Computed values

formula, symmetry, case, functional, calculated band gap [eV]
trigonal MgCaSrBaGe2O8, P3m1, -, HSE06@PBE, 5.35
Re2SSe3, P-3m1, -, hybrid DFT (HSE06), 0.00
tetragonal NbTaNa2O6, P4/m, -, DFT-LDA, 1.85
WAsBr, -, "freestanding sheet, biaxial strain ε∥ = -0.5%", DFT-LDA, 0.00